Calculated properties

ZnAg2SiS4(110) surface [Pmn21, orthorhombic], 10.0 Å film by HSE06 -> surface energy 0.19 J/m²
B2NP [R3m, rhombohedral] by r2SCAN -> volume 8.8 Å³ per atom
Hg3Pb3SeTeS4 [Cm, monoclinic] by r2SCAN -> mean electron effective mass 0.23 electron masses
V3Zr3C [Fd-3m, cubic], bismuth at the vanadium position (site 2 of 2), 1 in 12 by GAM -> density of states within about 0.4 eV of the Fermi level 1.349 states/eV per atom
HgPF6Br [P1, triclinic] by HSE12+SOC (remark: doubtful) -> hole mass (harmonic mean over directions) 5.487 m_e
Mo2GaC MAX phase [P63/mmc], (10-10) surface, 5.3 Å film by r2SCAN -> mean distance to the nearest neighbour 2.238 Å, distance between the film's outermost nuclei 6.258 Å, shortest distance between two atoms 2.092 Å
Cu2Au8Mn, film, in (110) orientation,, about 8 Å thick (on the ordered crystal's own axes) by HSE06 -> work function 4.66 eV
monoclinic fergusonite lutetium niobate, sulfur at the oxygen position (3-fold site), 1 in 16 by r2SCAN+D3(BJ)-ATM -> substitution energy 4.40 eV